crystal; symmetry; case; functional; computed band gap E_g [eV]
PdNi2ZnSb4; P2/m; -; PBE; 0.00
Fe4MgPb; P-6m2; under an applied pressure of 10 GPa; PBEsol; 0.00